When HgZn₂SeTe₂ (P3m1) is calculated with DFT (PBEsol), the bulk modulus is 49 GPa.
We ran PET-OMat-S (machine-learned potential) on Sn₃As₄ (P4̄3m) and found that its bulk modulus is 31 GPa.
We ran MACE-MPA-0 (machine-learned potential) on Co₆CuAl (P4/mmm) and found that its bulk modulus is 173 GPa.
When PtCoB₂ (Pmn2₁) is calculated with MACE-MPA-0 (machine-learned potential), the bulk modulus is 197 GPa.
When TiNb₃Co₈ (P4̄m2) is calculated with MACE-MPA-0 (machine-learned potential), the bulk modulus is 217 GPa.
When rutile-type WO₂ is calculated with DFT (PBEsol), the bulk modulus is 313 GPa.
We ran PET-OMat-S+D3(BJ) (machine-learned potential) on trigonal Se (P3₂21) and found that its bulk modulus is 25 GPa. In experiments on it, the bulk modulus is 8.3 GPa (298 K).
We ran Stillinger-Weber (force field) on HgZn₃Se₂Te₂ (Pm) and found that its bulk modulus is 65 GPa.